According to PBEsol on HSE06 bands + SOC, macedonite (lead titanate) has a direction-averaged hole drift mobility at 300 K of 74.83 cm²/(V s), a 300 K ab-plane hole mobility μ_h of 94.09 cm²/(V s), a hole mobility μ_h along [001] at 300 K of 36.31 cm²/(V s), a 300 K average hole mobility in the plane of the applied strain of 94.09 cm²/(V s) and a hole mobility perpendicular to the strained plane at 300 K of 36.31 cm²/(V s). According to PBEsol on HSE06 bands + SOC, B2PSb (R3m) (remark: doubtful) has a direction-averaged hole drift mobility at 300 K of 2288 cm²/(V s), a 300 K ab-plane hole mobility μ_h of 2959 cm²/(V s), a hole mobility μ_h along [001] at 300 K of 947.2 cm²/(V s), a 300 K average hole mobility in the plane of the applied strain of 2959 cm²/(V s) and a hole mobility perpendicular to the strained plane at 300 K of 947.2 cm²/(V s).